When HfCr2MgS6 (space group R3) is calculated with HSE06, the calculated band gap is 1.5 eV. When MgLa2N (space group Imma) is calculated with r2SCAN+rVV10, the La 5d orbital occupancy per atom is 1.9, the E_F-referenced center of mass of the occupied La 5d partial DOS is -1.80 eV, the La 4f orbital occupancy per atom is 0.2, the E_F-referenced center of mass of the occupied La 4f partial DOS is -2.16 eV, the N 2p orbital occupancy per atom is 3.8 and the E_F-referenced center of mass of the occupied N 2p partial DOS is -2.98 eV. When Zr8ZnC4 (space group I4/m) is calculated with r2SCAN, the shortest Zr–C bond length is 2.29 angstrom and the shortest Zr–Zn bond length is 3.19 angstrom. We ran r2SCAN on HgPb2F6 (space group Immm) and found that its m_h* (∥ a) is 3.7 m0, its effective hole mass parallel to b is 7.2 m0 and its m_h* along c is 9.9 m0. We ran r2SCAN+rVV10 on Cu2RhBa2 (space group R-3m) and found that its average atomic basin volume of barium from Bader analysis is 43.0 Å^3, its average atomic basin volume of rhodium from Bader analysis is 24.5 Å^3 and its average atomic basin volume of copper from Bader analysis is 16.4 Å^3. When Ag2BaGeTe3S (space group P1) is calculated with r2SCAN+rVV10, the shear modulus G is 11.7 GPa, the E is 31.0 GPa, the Poisson coefficient is 0.33, the crystallographic density D_x is 5.85 g/cm^3, the bulk modulus under hydrostatic loading is 28.4 GPa and the A^U is 3.7. When Bi2K2O5 (space group P1) is calculated with r2SCAN, the O 2p orbital occupancy per atom is 5.0 and the mean energy of the filled oxygen 2p states measured from the valence band edge is -1.65 eV. We ran r2SCAN on CuPb3Ge5O14 (space group C2/c) and found that its calculated E_g (direct) is 2.01 eV and its calculated energy gap including spin-orbit interaction is 1.78 eV. We ran r2SCAN+U on MnGeO3 ilmenite and found that its C15 is 12.3 GPa. We ran r2SCAN on Sn4Au3PtCa2 (space group P-4m2) and found that its CIE L* is 76, its colour parameter a* is 3, its yellowness (b*) is 4 and its metric chroma C*_ab is 5. We ran r2SCAN on Al4NiFe3 (space group P2/m) and found that its EFG tensor eigenvalue V_zz for Ni is 1.54 ×10²¹ V/m², its quadrupole asymmetry parameter for nickel is 0.46, its modulus of the nickel nuclear quadrupole coupling e²Qq/h is 6.04 MHz and its position of the highest-frequency peak in the nickel NQR spectrum is 3.13 MHz. When MnKFr2F6 (space group I4/mmm) is calculated with r2SCAN+U, the electron density-of-states effective mass is 6.4 m0, the effective density of states for electrons at room temperature is 4e+20 cm^-3, the energy offset of the next same-spin conduction band is 3.16 eV, the energy separation to the opposite-spin conduction band minimum is 2.08 eV, the hole effective mass m_h* is 7.4 m0 and the hole DOS effective mass is 12 m0.